[PBEsol on HSE06 geometries] quartz (silicon dioxide) (P3_221), F–Al defect pair (F_i–Al_Si), charge +1, spin 1/2, about C1 symmetry, nucleus: F with 1 O at 1.41 Å, part of the defect, 2.98 Å from the atom with the most spin (remark: a lower, rearranged state exists; HSE06, which gave the structure, may spread the hole too far; in a test radical the isotropic part was over 25% off the all-electron value): ¹⁹F isotropic hyperfine interaction A_iso = -3.83 MHz, anisotropic ¹⁹F hyperfine constant b (A∥ = a + 2b) = 0.61 MHz